{"compound": "monoclinic zirconium dioxide", "space_group": "P21/c", "system": "Zr self-interstitial, charge +2, atom: Zr with 7 O at 2.06 to 2.28 Å, 4.3 Å from the defect", "method": "r2SCAN", "Bader charge of Zr (ground state) [e]": 2.67, "change in the Bader charge of Zr (from the perfect crystal) [e]": 0.01}
{"compound": "amorphous Si3N4 surface with 4.3 NH2 and 4.3 NH groups per nm²", "system": "Zr atom (bonded to 3 N and 5 C, and to N of the surface) of intact adsorbed ZrCp(NMe2)3, at a coverage of 0.86/nm²", "method": "r²SCAN on r²SCAN+rVV10 geometries", "remark": "one small patch, and a learned potential made the glass; the surface is metastable, as it has a lower form; partly dissociated, with a bond stretched by over 18%; a bond of the surface opens", "Bader charge of Zr (ground state) [e]": 2.29, "Bader charge of Zr (with the core hole, counting its charge) [e]": 2.15, "adsorbate's gain of Bader electrons with the core hole (which overstates the charge transfer)": 0.20}
{"compound": "HZO", "space_group": "Pc", "system": "O vacancy paired with substitutional C on the O site, polar orthorhombic phase, Hf and Zr in alternate (001) planes, charge -2, on the O site with 2 Hf at 2.13 to 2.25 Å and 2 Zr at 2.13 to 2.26 Å and the O site with 2 Hf at 2.12 to 2.24 Å and 2 Zr at 2.15 to 2.26 Å, atom: Zr with 1 C at 2.10 Å and 5 O at 2.12 to 2.27 Å, 2.1 Å from the defect", "method": "r2SCAN", "Bader charge of Zr (ground state) [e]": 2.25, "change in the Bader charge of Zr (from the perfect crystal) [e]": -0.42}
{"compound": "lone Zr atom on a substrate-free pristine 1T-ZrS2 single layer", "system": "at its landing site", "method": "r²SCAN+rVV10", "Bader charge of Zr [e]": 1.56, "Hirshfeld moment of Zr [μB]": 0.72, "net spin moment [μB]": 2, "shortest Zr-S distance [Å]": 2.41, "shortest Zr-Zr distance [Å]": 3.20}
{"compound": "Zr single atom on pristine 2D hexagonal bilayer SiO2, free-standing", "system": "at its landing site", "method": "r²SCAN+rVV10", "Bader charge of Zr [e]": 0.78, "Hirshfeld moment of Zr [μB]": 2.21, "net spin moment [μB]": 2, "shortest Zr-O distance [Å]": 2.55, "shortest Zr-Si distance [Å]": 3.17}
{"compound": "one Zr atom on free-standing monolayer h-BN with a single N vacancy", "system": "where it lands from above", "method": "r²SCAN+rVV10", "Bader charge of Zr [e]": 0.93, "Hirshfeld moment of Zr [μB]": 0.68, "net spin moment [μB]": 1, "shortest Zr-B distance [Å]": 2.28}
{"compound": "zircon (ZrSiO4)", "system": "substitutional N on the O site, charge -1, atom: Zr with 1 N at 2.03 Å and 7 O at 2.15 to 2.35 Å, 2.0 Å from the defect", "method": "r2SCAN", "Bader charge of Zr (ground state) [e]": 2.67, "change in the Bader charge of Zr (from the perfect crystal) [e]": -0.08}
{"compound": "GaAs", "space_group": "F-43m", "system": "Zr on Ga's site at the antiphase boundary on (110), after sliding sideways from the ideal structure, charge +1", "method": "r²SCAN (VASP)", "Bader charge of Zr (on the site nearest the fault plane) [e]": 1.6, "shortest Zr-As distance (on the site nearest the fault plane) [Å]": 2.584, "displacement of Zr off its site (on the site nearest the fault plane) [Å]": 0.96, "Bader charge of Zr (far from the fault) [e]": 1.7, "shortest Zr-As distance (far from the fault) [Å]": 2.592, "displacement of Zr off its site (far from the fault) [Å]": 0.01}
{"compound": "copper", "space_group": "Fm-3m", "system": "Zr replacing Cu at the peak of the γ-surface path for a 1/6[11-2] displacement on (111)", "method": "r2SCAN", "Bader charge of Zr (on the site nearest the fault plane) [e]": 1.52, "distance from Zr to its nearest atom (on the site nearest the fault plane) [Å]": 2.594, "Bader charge of Zr (far from the fault) [e]": 1.51, "distance from Zr to its nearest atom (far from the fault) [Å]": 2.618, "relaxation volume (far from the fault) [Å³]": 11.9}
{"compound": "clean CoSi2(111) surface with Si–Co–Si trilayer termination", "system": "Zr atom (bonded to 3 N and 5 C) of intact adsorbed ZrCp(NMe2)3, at a coverage of 0.91/nm²", "method": "r²SCAN on r²SCAN+rVV10 geometries", "Bader charge of Zr (ground state) [e]": 2.06, "Bader charge of Zr (with the core hole, counting its charge) [e]": 1.65, "adsorbate's gain of Bader electrons with the core hole (which overstates the charge transfer)": 1.16}
{"compound": "o-Hf0.5Zr0.5O2 layer with a TiN(111) electrode on each side", "system": "Zr atom (bonded to 6 O at 2.13 to 2.42 Å; 2.5 Å into the orthorhombic Hf0.5Zr0.5O2 from the electrode's outer plane that the polarization points towards) in a stack", "method": "r2SCAN", "remark": "one small model of the interface; the stack's own moments are left out", "Bader charge of Zr (ground state) [e]": 1.82, "gain of electrons on the atom with a core hole (in the bands within about 1 eV of the Fermi level)": 0.96}